{"formula": "freestanding (110)-oriented Hf0.5Zr0.5O2 thin film 8 cation layers thick, cut from the ferroelectric orthorhombic Pca2_1 phase", "case": "polarization along the c axis, alternating Hf/Zr layers, coverage of 3 H2O per 37 Å² on each surface", "xc": "r2SCAN+rVV10", "remark": "not checked against measurements", "energy with respect to the bulk monoclinic (P21/c) phase and isolated H2O at 0 K [meV per cation]": -52.0, "polymorph energy of the bulk from which the slab was cut, measured from the monoclinic (P21/c) bulk [meV per cation]": 39.3}
{"formula": "freestanding (100)-oriented ZrO2 thin film 6 cation layers thick, cut from the ferroelectric orthorhombic Pca2_1 phase", "case": "bulk P along [001], H2O surface density of 1 per 26 Å² on each of the two faces", "xc": "LDA on r2SCAN+rVV10 geometries", "remark": "not checked against measurements", "energy with respect to the bulk monoclinic (P21/c) phase and isolated H2O at 0 K [meV per cation]": 113.0, "polymorph energy of the bulk from which the slab was cut, measured from the monoclinic (P21/c) bulk [meV per cation]": 40.1}